Calculated properties

When Ca2YMg3 (P4/mmm) is calculated with r2SCAN, the formation energy per atom is -0.09 eV atom⁻¹. When KLa2NbO6 (C2/m) is calculated with r2SCAN, the formation energy per atom is -3.30 eV atom⁻¹. When CdRhF6 (R-3) is calculated with HSE06, the formation energy per atom is -1.93 eV atom⁻¹. When RbYTe2 (P6_3/mmc) is calculated with PET-MAD-S 1.6 (machine-learned potential), the formation energy per atom is -1.69 eV atom⁻¹.